We ran r2SCAN on Y3RuAl3Sn2 (P-62m) and found that its mass per unit volume is 5.768 g cm⁻³, its average nearest-neighbor distance is 2.800 Å, its a-axis length is 7.230 Å, its c lattice constant is 4.364 Å and its mean Y-site bond distance (CN = 11) is 3.241 Å.
When Al2 Bi3 Ga2 P1 (Amm2, orthorhombic) is calculated with r2SCAN, the mass per unit volume is 6.116 g cm⁻³, the average nearest-neighbor distance is 2.565 Å, the a-axis length is 4.336 Å, the unit cell dimension b is 8.684 Å, the c lattice constant is 12.28 Å and the mean Bi-site bond distance (CN = 4) is 2.719 Å.
When Ga1 O6 P1 Sr2 (Fm-3m, cubic) is calculated with r2SCAN, the mass per unit volume is 5.941 g cm⁻³, the average nearest-neighbor distance is 1.944 Å, the a-axis length is 7.464 Å and the mean P-site bond distance (CN = 6) is 1.738 Å.
We ran r2SCAN on Cl8 In1 K2 Tl1 (I-4, tetragonal) and found that its mass per unit volume is 3.092 g cm⁻³, its average nearest-neighbor distance is 2.555 Å, its a-axis length is 6.934 Å, its c lattice constant is 15.21 Å, its average distance between Tl and its 4 nearest neighbours is 2.462 Å and its average distance between In and its 4 nearest neighbours is 2.390 Å.
We ran r²SCAN+D3(BJ) on Cl6 F1 H2 La3 (Cm, monoclinic) and found that its mass per unit volume is 3.873 g cm⁻³, its average nearest-neighbor distance is 2.617 Å, its a-axis length is 7.082 Å, its unit cell dimension b is 12.27 Å, its c lattice constant is 6.840 Å and its conventional unit cell angle β is 110.2 degrees.
When B20 RuGe (P213) (-2% uniaxial strain along [001]) is calculated with r2SCAN, the mass per unit volume is 10.14 g cm⁻³, the average nearest-neighbor distance is 2.447 Å, the shortest center-to-vertex distance in the Ge coordination polyhedron is 2.447 Å, the largest Ge–ligand distance in the first coordination shell is 3.046 Å and the mean lateral strain ε_lat is 0.753 %.
When In1 O2 Y1 (P6_3/mmc, hexagonal) is calculated with r2SCAN, the mass per unit volume is 5.876 g cm⁻³, the average nearest-neighbor distance is 2.219 Å, the a-axis length is 3.445 Å, the c lattice constant is 12.97 Å and the mean Y-site bond distance (CN = 2) is 2.212 Å.
When Sn6SSe3Te2 (Pmm2) is calculated with r2SCAN, the mass per unit volume is 5.900 g cm⁻³, the average nearest-neighbor distance is 2.888 Å, the a-axis length is 4.274 Å, the unit cell dimension b is 6.165 Å, the c lattice constant is 13.21 Å and the mean Sn-site bond distance (CN = 6) is 3.082 Å.
When Au1 Na1 Se2 Sr1 (P2/c, monoclinic) is calculated with r2SCAN, the mass per unit volume is 5.617 g cm⁻³, the average nearest-neighbor distance is 2.675 Å, the a-axis length is 7.294 Å, the unit cell dimension b is 4.841 Å, the c lattice constant is 8.006 Å and the conventional unit cell angle β is 103.2 degrees.
When Ba1 Ga1 Ir1 Ti1 (F-43m, cubic) is calculated with PBEsol (remark: doubtful), the mass per unit volume is 9.795 g cm⁻³.
When Ba1 O3 Pd1 (Pm-3m, cubic) is calculated with r2SCAN, the mass per unit volume is 7.261 g cm⁻³, the average nearest-neighbor distance is 2.196 Å, the a-axis length is 4.056 Å and the min. NN distance for Pd is 2.028 Å.
We ran r2SCAN on Ag2 As1 Li1 Se2 Te2 (C2, monoclinic) and found that its mass per unit volume is 5.274 g cm⁻³, its average nearest-neighbor distance is 2.526 Å, its a-axis length is 8.667 Å, its unit cell dimension b is 11.67 Å, its c lattice constant is 6.134 Å and its conventional unit cell angle β is 133.8 degrees.
When Cd1 Na1 Rb1 S2 (I-4m2, tetragonal) is calculated with HSE06, the mass per unit volume is 3.480 g cm⁻³, the average nearest-neighbor distance is 2.859 Å, the a-axis length is 4.394 Å, the c lattice constant is 14.09 Å and the mean Na-site bond distance (CN = 4) is 2.643 Å.
We ran PBEsol on Au4 Eu2 Ga1 In2 Zn1 (C222, orthorhombic) and found that its mass per unit volume is 11.09 g cm⁻³, its average nearest-neighbor distance is 2.818 Å, its a-axis length is 5.933 Å, its unit cell dimension b is 12.33 Å, its c lattice constant is 5.964 Å and its mean Eu-site bond distance (CN = 16) is 3.498 Å.
We ran r2SCAN on Ag1 C1 Nb2 (P6_3/mmc, hexagonal) and found that its mass per unit volume is 8.356 g cm⁻³, its average nearest-neighbor distance is 2.374 Å, its a-axis length is 3.123 Å, its c lattice constant is 14.38 Å and its mean Ag-site bond distance (CN = 12) is 3.061 Å.
We ran r2SCAN on Ge1 Pd3 Pt1 (Pm, monoclinic) and found that its mass per unit volume is 12.29 g cm⁻³, its average nearest-neighbor distance is 2.482 Å, its average distance between Pd and its 2 nearest neighbours is 2.484 Å and its average distance between Pt and its 2 nearest neighbours is 2.485 Å.